Simulation summary

With r²SCAN+rVV10, we obtain for WNBr3 (space group P-1, #2) an electron effective mass of 3.70 m_e.

With r²SCAN+rVV10, we obtain for TlCaVO4 (space group P21/m) an electron effective mass of 4.30 m_e.

With DFT (r2SCAN), we obtain for Rb2PbHgO4 (space group C2, #5) an electron effective mass of 0.62 m_e.

Calculations on Ca2MgFe(CO3)4 (space group P-1, #2) with r²SCAN+U yield an electron effective mass of 5.20 m_e.

Calculations on C14H12Cl2O2 (space group P-1, #2) with r²SCAN+rVV10 yield an electron effective mass of 7.30 m_e.

Calculations on anglesite (PbSO4) (space group Pnma) with DFT (r2SCAN) yield an electron effective mass of 0.82 m_e.

Calculations on SrBi2SnS6 (space group R3, #146) with r²SCAN+rVV10 yield an electron effective mass of 1.50 m_e.

Calculations on Ba2AlMoO6 (space group C2/m, #12) with r²SCAN+U yield an electron effective mass of 6.60 m_e.

With r²SCAN+rVV10, we obtain for CsRhP2S7 (space group C2) an electron effective mass of 1.60 m_e.

With r²SCAN+rVV10, we obtain for ErTmH2I4 (space group P-6m2, #187) an electron effective mass of 0.75 m_e.

With DFT (r2SCAN), we obtain for Cm2H4Te (space group R-3m, #166) an electron effective mass of 1.60 m_e.

Calculations on Ag2VF6 (space group P42/mnm, #136) with r²SCAN+U yield an electron effective mass of 27.00 m_e.

With r²SCAN+rVV10, we obtain for Co(CH4N2S)2(SCN)2 (space group P-1, #2) an electron effective mass of 31.00 m_e.

With DFT (r2SCAN), we obtain for Cs2CaSnF6 (space group Fm-3m, #225) an electron effective mass of 1.20 m_e.

With r²SCAN+U, we obtain for Ba3CaFe2O9 (space group P63/mmc, #194) an electron effective mass of 7.70 m_e.

Calculations on SrSn(PO4)2 (space group C2/m, #12) with DFT (r2SCAN) yield an electron effective mass of 0.67 m_e.